DFT results

1. MgCuO₂ in P4/mmm: MACE-MPA-0 (machine-learned potential) MgO–CuO mixing energy (Fm3̄m endmembers as reference) -33.57 meV atom⁻¹
2. MgCu3O4 in Pm-3m: WC (remark: doubtful: it includes the strain energy of another functional's geometry) MgO–CuO mixing energy (Fm3̄m endmembers as reference) -24.50 meV atom⁻¹